DFT results

At the TM level, gamma-MgH₂ (Pbcn) (-1.6% uniaxial strain along [010]) shows a me* of 0.55 m₀.

At the DFT (PBEsol) level, ScCrFe₂C (P4/mmm) shows a unit-cell parameter a of 3.805 Å, a lattice parameter c of 3.885 Å and a ⟨d⟩ from the Cr site to its 2 NNs of 1.943 Å.

According to OFR2, Sc₃Ag₂Cu (P3̄m1) has a DOS near EF (about ±0.4 eV) of 0.847 states/eV per atom.

According to DFT (PBEsol), GdCuAl₄Ge₂ (R3̄m) has a cell volume per atom of 18.6 A^3/atom.

According to MACE-MPA-0 (machine-learned potential), WMoO₆ (Cmmm) has a modulus of rigidity (Hill average) of 91.60 GPa, an E_VRH of 229.6 GPa, a Poisson's ratio (Voigt–Reuss–Hill average) of 0.253, a polycrystalline P-wave velocity of 7.450 km/s, a polycrystalline transverse sound velocity of 4.282 km/s and a Debye temperature from elastic constants of 566.5 K.

At the hybrid DFT (HSE06) level, MgHgZn₂Te₂Se₂ (P1) shows an E_form of -0.74 eV atom⁻¹.

At the DFT (LDA) level, Fe₂Pt (Fd3̄m) (spins parallel) shows a DOS near EF (about ±0.2 eV) of 0.975 states/eV per atom and a maximum site-projected spin moment of 2.042 μ_B.

According to DFT (r2SCAN), BaSrAu₂Sn (Cm) has a cell volume per atom of 29.0 A^3/atom.